Calculated properties

[r2SCAN with HSE06 band edges] GaLaSr2O5 (space group Fmmm): p type limit above valence band = 1.34 eV, n type limit below conduction band = 2.20 eV
[r2SCAN+rVV10 with HSE06 band edges] AlZn2AgTe4 (space group I-42m): p type limit above valence band = 0.26 eV, n type limit below conduction band = 0.97 eV
[r2SCAN with HSE06 band edges] Al3CuAs2Se2 (space group P-4m2): p type limit above valence band = 0.20 eV, n type limit below conduction band = 0.92 eV
[r2SCAN+rVV10 with HSE06 band edges] CuAsO4 (space group C2/m) (remark: only lower bounds): p type limit above valence band = 1.07 eV, n type limit below conduction band = -0.51 eV
[r2SCAN+rVV10 with HSE06 band edges] ordered SrSe0.25S0.75 (space group C2/m): p type limit above valence band = -0.37 eV, n type limit below conduction band = -1.43 eV
[r2SCAN with HSE06 band edges] rhombohedral barium metatitanate (remark: only lower bounds): p type limit above valence band = 1.06 eV, n type limit below conduction band = -0.58 eV
[r2SCAN with HSE06 band edges] ilmenite-type ZnSnO3 (space group R-3): p type limit above valence band = 2.01 eV, n type limit below conduction band = -0.65 eV
[r2SCAN with HSE06 band edges] Rb2Bi2(SeO3)3F2 (space group Cm): p type limit above valence band = 1.16 eV
[r2SCAN with HSE06 band edges] MgSnN2 (space group I-42d): p type limit above valence band = 1.29 eV, n type limit below conduction band = -0.77 eV
[r2SCAN+rVV10 with HSE06 band edges] ScYRb2Te4 (space group P2/m): p type limit above valence band = -0.64 eV, n type limit below conduction band = -0.80 eV
[r2SCAN+rVV10 with HSE06 band edges] As2Se2S (space group C2/m): p type limit above valence band = -0.05 eV
[r2SCAN+rVV10 with HSE06 band edges] hexagonal boron nitride: p type limit above valence band = -0.69 eV, n type limit below conduction band = -0.20 eV
[r2SCAN with HSE06 band edges] M'-type yttrium orthotantalate (remark: only lower bounds): p type limit above valence band = 1.12 eV, n type limit below conduction band = 0.39 eV
[r2SCAN with HSE06 band edges] cadmium diphosphide (space group I4122): p type limit above valence band = 0.04 eV, n type limit below conduction band = -0.38 eV
[r2SCAN with HSE06 band edges] trigonal yttrium oxide fluoride: p type limit above valence band = 1.86 eV
[r2SCAN+rVV10 with HSE06 band edges] Sr4SbAsO (space group I4mm): p type limit above valence band = -0.35 eV, n type limit below conduction band = -0.57 eV